| Compound | Case | Method | Remark | Surface formation energy (mean of both faces, relative to the equally strained crystal) [J m-2] | Energy relative to the unstrained bulk monoclinic (P21/c) phase [meV per cation] | abs. face-to-face vacuum-level offset [eV] |
|---|---|---|---|---|---|---|
| unsupported (100) nanosheet comprising 6 cationic layers of antipolar Pbca-Hf0.5Zr0.5O2 | orientation given for a 10.0 Å × 5.2 Å × 5.1 Å cell, alternating hafnium and zirconium planes, biaxial strain ε = +3%, bare surfaces | HSE06 on r2SCAN+rVV10 geometries | not checked against measurements; it may have no barrier to the lower form; only metastable | 1.6 | 619.5 | 0.00 |